Calculated properties

| crystal | space group | system | method | result | experimental value |
|---|---|---|---|---|---|
| AgHS | No. 12 | - | M06-2X | calculated largest energy gap near the Fermi level 4.505 eV; calculated energy of the lowest unoccupied state relative to the highest occupied state 4.505 eV | - |
| SrCaCr2O8 | I-4m2 | neutral O vacancy (site 2 of 2), 36-atom cell | hybrid DFT (HSE06) | calculated largest energy gap near the Fermi level 1.982 eV; calculated energy of the lowest unoccupied state relative to the highest occupied state 1.982 eV; net magnetic moment of the simulation cell (spin only) 2 μ_B; maximum atom-resolved spin moment 1.476 μ_B | - |
| SrV3O7 | Pmmn | Fe substituting for V (10-fold site), 8.33% Fe | r2SCANh | calculated largest energy gap near the Fermi level 1.305 eV; calculated energy of the lowest unoccupied state relative to the highest occupied state 1.305 eV; net magnetic moment of the simulation cell (spin only) 15 μ_B; maximum atom-resolved spin moment 3.973 μ_B | - |
| hafnium selenide HfSe | No. 109 | - | r2SCAN0 | calculated largest energy gap near the Fermi level 0.744 eV; calculated energy of the lowest unoccupied state relative to the highest occupied state 0.744 eV | - |
| tetradymite-type Bi2Te2Se | R-3m | Sc substituting for Bi, 1 in 14 | DFT (PBEsol) | calculated largest energy gap near the Fermi level 0.532 eV; calculated energy of the lowest unoccupied state relative to the highest occupied state 0.532 eV | Bi2Te2Se (R-3m): band gap 0.3 eV (n-type) |
| La₂PoH₄ | No. 166 | V_Po[0], periodic cell with 49 atoms | hybrid DFT (HSE06) | calculated largest energy gap near the Fermi level 1.493 eV; calculated energy of the lowest unoccupied state relative to the highest occupied state 0.668 eV | - |
| ordered CdSnP₀.₅Sb₁.₅ | No. 5 | - | hybrid DFT (HSE06) | calculated largest energy gap near the Fermi level 0.362 eV; calculated energy of the lowest unoccupied state relative to the highest occupied state 0.362 eV | - |
| Sr₂H₃NO₆ | No. 189 | Ca_Sr, 1 out of 4 | hybrid DFT (HSE06) | calculated largest energy gap near the Fermi level 4.724 eV; calculated energy of the lowest unoccupied state relative to the highest occupied state 4.724 eV | - |
| magnesium cadmium zinc oxide MgCd₃Zn₂O₆ | No. 146 | Al_Mg, 1 out of 4 | hybrid DFT (HSE06) | calculated largest energy gap near the Fermi level 1.615 eV; calculated energy of the lowest unoccupied state relative to the highest occupied state 0.000 eV | - |
| ordered Cs₀.₅Rb₀.₅MgBi | No. 99 | Li_Mg, 1 out of 8 | DFT (PBEsol) | calculated largest energy gap near the Fermi level 0.426 eV; calculated energy of the lowest unoccupied state relative to the highest occupied state 0.000 eV | - |
| ICl | Cmcm | Br substituting for I, 1 in 16 | DFT-LDA | calculated largest energy gap near the Fermi level 1.346 eV; calculated energy of the lowest unoccupied state relative to the highest occupied state 1.346 eV | - |
| KBrF₄ | No. 140 | Na_K, 1 out of 4 | r2SCAN50 | calculated largest energy gap near the Fermi level 8.544 eV; calculated energy of the lowest unoccupied state relative to the highest occupied state 8.544 eV | - |